r2SCAN+rVV10 with HSE06 band edges run on Ag2In2SeS3 [C2, #5], point defect N_Se, in the growth environment that most promotes this defect finished: energy of defect formation with the Fermi level at the gap centre = 3.58 eV
DD-RSH-CAM run on Sr2TaN3 [C2/c, #15], point defect Ta_i (remark: further charges may be stable) finished: (+3/+5) defect level above the top of the valence band = 1.47 eV, (+3/+5) defect level below the bottom of the conduction band = 2.53 eV, (+1/+3) defect level above the top of the valence band = 2.35 eV, (+1/+3) defect level below the bottom of the conduction band = 1.65 eV, (0/+1) defect level above the top of the valence band = 2.80 eV, (0/+1) defect level below the bottom of the conduction band = 1.20 eV